Calculations on Pt diffusion along the Ru(0001)/Ti-terminated TiN(111) coincidence interface (16:13 coincidence cell, rotation angle 13.9°, TiN strained by 0.3% and 0.3%) with r²SCAN (remark: this method missed its lab check; an idealized interface) yield a migration barrier of the Pt_Ru–V_Ru complex in the [2-1-10] direction of 2.43 eV and a migration barrier of the Pt_Ru–V_Ru complex in the [01-10] direction of 2.43 eV.